crystal  symmetry  case  functional  remark  result
SrGa2  P6/mmm  ε = +4.5% along [1-100], all other strain components zero  DFT-PBEsol  doubtful  strain energy 17.21 meV per atom
Ni5PtSi3  Amm2  -  DFT-PBEsol  doubtful: it relaxed to a cell whose proportions differ from the given one's by over 8%  D(E) averaged from about 0.2 eV below to about 0.2 eV above E_F 0.270 states/eV per atom
WCu8  I4/mmm  -  DFT-HSE06  -  D(E) averaged from about 0.2 eV below to about 0.2 eV above E_F 0.352 states/eV per atom
marcasite FeS2  Pnnm  -  optB88-vdW  -  directionally averaged hole effective mass (harmonic mean) 0.779 mₑ
Mg4Cd4Te3SSe4  P1  -  DFT-HSE06  -  computed E_g (direct) 0.611 eV
InGa7Se7S  P3m1  under biaxial strain of +3% in the (0001) plane, other dimensions fixed  DFT (LDA)  -  computed VBM–CBM gap 0.23 eV
Hf4SnS7Se3  P3m1  -  rev-vdW-DF2  -  electron effective mass m* 0.47 mₑ
Fe3GaCd2  P4/mmm  on the lattice of Fe3GaAl2  DFT (LDA)  -  maximum site-projected spin moment 1.732 μ_B; orbital contribution to the magnetic moment of the most magnetic element 0.048 μ_B
La2MnPt3As4  P-4m2  ferromagnetic (110) planes stacked antiferromagnetically  DFT-HSE06  -  magnetic moment per atom 0.00 μ_B/atom
ZrCu2Si  P63/mmc  -  DFT-HSE06  -  computed VBM–CBM gap 0.00 eV
MgTa3Fe8  R3m  -  MACE-MPA-0 (machine-learned potential)  -  K_0 183 GPa
Hf3PtSe8  P1  -3% biaxial strain in the (001) plane  r²SCAN+D3(BJ)  -  strain energy 12.85 meV per atom; ⟨σ_∥⟩ (tension positive) -2.872 GPa
V3Ag2  I4/mmm  -  PET-OMat-S (machine-learned potential)  -  arithmetic mean of the Voigt and Reuss shear moduli 34.96 GPa; E_Hill 95.69 GPa; c11 199.8 GPa; c12 80.69 GPa; c13 108.5 GPa; c33 123.3 GPa
CuBGe4N4  P-43m  -  PET-MAD-S 1.6+D3(BJ) (machine-learned potential)  -  heat of formation 1.30 eV/atom
NaIn3Sb2Te2  P-4m2  same cell size and shape as AgIn3Sb2Te2  GW (G0W0 from HSE06)  -  computed VBM–CBM gap 1.35 eV
L12 YPt3  Pm-3m  -  DFT-r2SCAN  without LO-TO splitting  highest-frequency Γ mode without LO–TO splitting 197 1/cm
CdSr2O3  C2/m  -  DFT-r2SCAN  -  volume per atom 15.6 A^3/atom
In2ScBN4  R3m  -  PET-OMAD-S (machine-learned potential)  without LO-TO splitting  highest-frequency Γ mode without LO–TO splitting 1167 1/cm
Fe3Ir4Si  I4/mmm  -  DFT-HSE06  -  heat of formation -0.50 eV/atom
BaSrCuAsO  Pm  Pm order with 64% unlike pairs  DFT-PBEsol  doubtful: a label or description may not fit the structure that was computed  ΔE relative to the Pm ordered structure (57% unlike pairs) 5.503 meV per atom
RhPt5  Cmmm  -  DFT-HSE06  -  volume per atom 14.9 A^3/atom
Zr4NbCN4  R3m  +1.2% biaxial strain in the (0001) plane  DFT-r2SCAN  doubtful: the k-mesh, or the interpolation on it, may be too coarse  D(E) averaged from about 0.2 eV below to about 0.2 eV above E_F 0.319 states/eV per atom
Sr2Mn4GaSi3  Amm2  -  HSEsol  -  magnetic moment per atom 1.43 μ_B/atom
6H-BaRuO3  P63/mmc  -  DFT-PBEsol  -  D(E) averaged from about 0.4 eV below to about 0.4 eV above E_F 0.651 states/eV per atom